{"formula": "Mo(CH2CHCHCH2)3 (g) + 24 N2O (g) = Mo (s) + 12 CO2 (g) + 9 H2 (g) + 24 N2 (g)", "xc": "rev-vdW-DF2", "remark": "this method missed its lab check, putting depositions too far uphill", "electronic reaction energy [eV]": -54.97, "reaction free energy with each gas at 1 bar (200 °C) [eV]": -70.93, "reaction free energy with each gas at 1 bar (300 °C) [eV]": -73.71, "reaction free energy with each gas at 1 bar (400 °C) [eV]": -76.56}
{"formula": "Br-covered Cu(111) at a coverage of 13.7 Br atoms/nm², starting from the clean surface", "case": "removal of one surface atom as CuBr(g), lateral cell area of 0.66 nm²", "xc": "r2SCAN+rVV10", "remark": "not checked against measurements; a rebuilt layer, which a real surface needn't reach; an upper bound", "removal energy (at the easiest site found, with any ligands taken from the surface) [eV]": 3.23}